Simulation summary

hexagonal Li7Pt (space group P-6m2, #187) by DFT-r2SCAN -> average volume per atom 16.0 A^3/atom
hexagonal YFeCo3B (space group P6/mmm, #191) by DFT-r2SCAN -> average volume per atom 12.6 A^3/atom
Ti2Ta3WOs4 (space group Cmmm) by DFT-PBE -> average volume per atom 15.8 A^3/atom
orthorhombic Mn2NiSi6 (space group Pmmm, #47) by DFT-r2SCAN -> average volume per atom 12.7 A^3/atom
rhombohedral Y3Ir2 (space group R-3, #148) by DFT-r2SCAN -> average volume per atom 23.4 A^3/atom
cubic BaAlSi (space group P2_13, #198) by DFT-PBE -> average volume per atom 28.2 A^3/atom
monoclinic Na2NiMn4Cl13 (space group C2/m, #12) by r2SCAN+U -> average volume per atom 23.5 A^3/atom
monoclinic CrV3Se4 (space group P2/m, #10) by DFT-r2SCAN -> average volume per atom 18.5 A^3/atom
rhombohedral Rb2Ni3O4 (space group R-3m, #166) by DFT-r2SCAN -> average volume per atom 15.6 A^3/atom
rhombohedral ScTi3TaC5 (space group R3m, #160) by DFT-r2SCAN -> average volume per atom 10.8 A^3/atom
tetragonal LiCaYF6 (space group I4_1/a, #88) by DFT-r2SCAN -> average volume per atom 12.7 A^3/atom
K6MgSi8 (space group Pnnm) by DFT-r2SCAN -> average volume per atom 31.4 A^3/atom